TiI4/hydroxylated m-ZrO2(-111), bridging OH density 4.5 nm⁻², undissociated, 0.75 molecules/nm²; r²SCAN+rVV10 (remark: a bond of the surface opens); shortest bond length between an I atom of the adsorbate and an Zr atom of the surface 3.23 angstrom; shortest bond length between an Ti atom of the adsorbate and an O atom of the surface 1.91 angstrom; shortest O-H···I hydrogen bond length, from surface H to acceptor I 2.37 angstrom; largest change in iodine-titanium bond length on adsorption 0.325 angstrom